Calculated properties

DFT-r2SCAN run on Li2Mg5Ni3O10 (C2/m, No. 12) finished: ρ_calc = 4.42 g cm⁻³, cohesive energy per atom = 4.90 eV/atom, DOS at E_F = 0.07 per eV per atom